DFT results

r²SCAN+D3(BJ) run on Cs₂MoOF₅ (I4mm, tetragonal), (1 0 0) surface, 9.7 Å thick layer (remark: doubtful: it includes the strain energy of another functional's geometry) finished: surface energy γ = 0.19 J/m²
DFT-PBEsol run on ZrCuGa (F-43m, cubic), (1 1 0) surface, 6.3 Å thick layer finished: surface energy γ = 2.10 J/m²